DFT results

crystal, system, functional, remark, isotropic ¹¹⁹Sn hyperfine coupling constant A_iso [MHz], ¹¹⁹Sn dipolar hyperfine coupling T (A∥ = a_iso + 2T) [MHz]
cassiterite (SnO2), "Bi-for-Sn substitution, charge 0, spin 1/2, about D2h symmetry, nucleus: Sn with 6 O at 2.04 to 2.08 Å, 3.78 Å from the atom with the most spin, mean of 4 alike", r2SCAN on HSE06 geometries, the isotropic part lacks core polarization, -227, -2.88